{"compound": "(110)-oriented silicon in which every top surface atom carries one H atom", "system": "etch step (*Si)(*SiH)SiBr2 → the surface without it + SiBr2(g) (SiBr2 leaving; once the site has reacted with 1 HBr), periodic slab with a lateral area of 1.25 nm²", "method": "r²SCAN+rVV10", "ZPE correction to the reaction energy, separated products [eV]": -0.06}